* α-cristobalite SiO2(101) slab with 4.9 single Si–OH groups per square nanometer of surface, reaction O-InMe2* + glycol → O-InMe(OCH2CH2OH)* + CH4 (co-reactant's ligand exchange; following O-H* + InMe3 → O-InMe2* + CH4; the grafted In is bonded to one O and one OH of the surface), periodic cell with a 1.63 nm² cross section: HSE06-D3(BJ)//r2SCAN+rVV10 with a ωB97M-V cluster correction (remark: r2SCAN+rVV10 missed its lab check on barriers) barrier height ΔE‡ referenced to the adsorbed reactant state 1.28 eV, ΔETS (vs. separated reactants) 0.16 eV, Ea,rev (from adsorbed products) 1.24 eV
* diamond cubic Si in Fd-3m, S on Si's site next to Sn on Si's site, charge +1, spin 1/2, about C3v symmetry, nucleus: Si with 4 Si at 2.35 to 2.37 Å, 3.76 Å from the atom with the most spin, mean of 6 alike: HSE06 (remark: probably depends on the cell's size) site spin magnetisation (Voronoi-cell integration) 0.012 electrons, s contribution to the site's PAW-sphere spin magnetisation 0.002 electrons, p-orbital spin population in the atom's PAW sphere 0.002 electrons, Nd↑ − Nd↓ in the atom's PAW sphere 0.001 electrons
* interstitial O atom close to the interface of HfO2/SiO2 with Si0.5Ge0.5(001) pseudomorphically strained to Si, 0.8 Å into amorphous SiO2 from interface 1, the upper Si0.5Ge0.5(001) face against SiO2, bonded to 2 Si at charge 0 and to 2 Si at charge -2: HSE06 (remark: one site in one model; its rebonding leaves an atom further out short of a bond; not converged with the cell's size; this method missed its lab check) vertical transition level relative to the valence band maximum of Si0.5Ge0.5, q = -1 → 0 0.45 eV, ionic relaxation energy in charge state 0 after a vertical transition from charge state -1 0.10 eV, configuration-coordinate difference ΔQ between the 0 and -1 charge states 1.8 amu^½ Å
* amorphous oxide with a metal composition of In:Ga:Zn = 3:1:1, O atom (bonded to 2 In and 1 Ga; 2.91 Å from the defect) at interstitial H (charge +1; as a hydroxyl; nearest metals Zn at 2.2 Å, In at 2.4 Å, In at 2.6 Å, Ga at 2.6 Å and In at 2.9 Å): r²SCAN (remark: not checked against measurements; a learned potential made the glass; without the cell's charged background, about 0.2 eV higher per unit of positive charge; with the core hole its sign may differ) O 1s binding energy shift without final-state effects, relative to the O average in the defect-free film 0.15 eV, O 1s binding energy shift in the initial-state approximation, relative to the same atom without the defect -0.03 eV